DFT results

We ran r2SCAN+SOC on RhLa$_3$Se$_2$ (I4/mmm) and found that its formation energy per atom is -1.74 eV atom⁻¹.

When MnOBr (Pmmn) is calculated with rVV10, the magnetic moment per atom is 1.33 μ_B/atom.

When β-NiC$_2$O$_4$ is calculated with MS-PBEl, the maximum site-projected spin moment is 1.690 μB.

We ran DFT (r2SCAN) on NbHf$_2$S$_5$Te (P3m1) and found that its average DOS within approximately ±0.2 eV of the Fermi level is 0.368 states/eV per atom.

When Cu$_2$Cr$_4$CN (Pmm2) is calculated with vdW-DF-C09, the average DOS within approximately ±0.2 eV of the Fermi level is 0.754 states/eV per atom and the maximum site-projected spin moment is 0.002 μB.

We ran revTPSS on Sc4Si5Ge3 (Cm) and found that its average DOS within approximately ±0.4 eV of the Fermi level is 0.400 states/eV per atom.

We ran PET-MAD-S 1.6 (machine-learned potential) on Nb$_2$Ge (I4/mmm) and found that its modulus of rigidity (Hill average) is 63.58 GPa, its Hill Young's modulus E$_H$ is 168.6 GPa, its C$_{11}$ is 235.9 GPa, its C$_{12}$ is 146.7 GPa, its C$_{13}$ is 97.65 GPa and its C$_{33}$ is 293.2 GPa.

When TiTaSi (P4/nmm) is calculated with HISS, the atomic volume is 16.2 Å^3/atom.